Simulation summary

crystal & symmetry & system & theory & largest Zn–ligand distance in the first coordination shell [Å] \\
\hline
ZnHgS2 & Pmn21 & -0.75% biaxial strain in the (001) plane & HSE & 2.451 \\